DFT results

Q: What does DFT-PBEsol give for atomic Br_ads on the (100) face of Cu (space group Fm-3m, #225) ((9 -1 1) vicinal slab, no reconstruction, steps ∥ [011], terraces 11.4 Å across, 1 Br/7.6 Å of step, mid-terrace adsorption with 2-fold bonding to terrace Cu) (remark: not checked against measurements; on a coarse k-mesh; may be a saddle)?
A: The energy above its best site in the terrace's middle is 0.23 eV.